First-principles data

| compound | symmetry | case | theory | mean Ga–neighbor distance (3 nearest neighbors) [angstrom] | mean Al–neighbor distance (3 nearest neighbors) [angstrom] |
|---|---|---|---|---|---|
| monoclinic InAlGaN₂Sb | Cm | (1+1) SL | DFT-PBEsol | 1.920 | 1.866 |